Calculated properties

DFT (PBEsol) predicts that A15 Nb3Sn [Pm-3n] has a logarithmic mean energy of the phonons that couple of 14.0 meV, a London penetration depth without defects of 105 nm, a coherence length without defects of 1 nm, a spread of the superconducting gap over the Fermi surface of 33 % and a product of λ and the phonons' mean square energy of 748 meV².
DFT (PBEsol) gives LiScIrAl [F-43m] a logarithmic mean energy of the phonons that couple of 19.2 meV, a London penetration depth without defects of 50 nm, a coherence length without defects of 975 nm and a product of λ and the phonons' mean square energy of 288 meV².
DFT (PBEsol) predicts that ordered Ba₀.₅Sr₀.₅Ga [Amm2, orthorhombic] has a logarithmic mean energy of the phonons that couple of 7.3 meV, a London penetration depth without defects of 111 nm, a coherence length without defects of 25 nm, a spread of the superconducting gap over the Fermi surface of 30 % and a product of λ and the phonons' mean square energy of 91 meV².
DFT (PBEsol) gives ScBe2P2 [P-3m1] a logarithmic mean energy of the phonons that couple of 30.0 meV and a product of λ and the phonons' mean square energy of 420 meV².
DFT (PBEsol) predicts that Ti₂CN [P4/mmm, tetragonal] has a logarithmic mean energy of the phonons that couple of 42.8 meV, a London penetration depth without defects of 40 nm, a coherence length without defects of 361 nm, a spread of the superconducting gap over the Fermi surface of 91 % and a product of λ and the phonons' mean square energy of 1203 meV².
DFT (PBEsol) predicts that AuSrSb [P6̄m2, hexagonal] has a logarithmic mean energy of the phonons that couple of 8.2 meV and a product of λ and the phonons' mean square energy of 26 meV².
DFT (PBEsol) predicts that AlBa₂Si₃ [P6̄m2, hexagonal] has a logarithmic mean energy of the phonons that couple of 12.7 meV, a London penetration depth without defects of 69 nm, a coherence length without defects of 58 nm, a spread of the superconducting gap over the Fermi surface of 75 % and a product of λ and the phonons' mean square energy of 280 meV².
DFT (PBEsol) gives Hg₂K [Imma, orthorhombic] a logarithmic mean energy of the phonons that couple of 4.1 meV, a London penetration depth without defects of 60 nm, a coherence length without defects of 279 nm, a spread of the superconducting gap over the Fermi surface of 82 % and a product of λ and the phonons' mean square energy of 23 meV².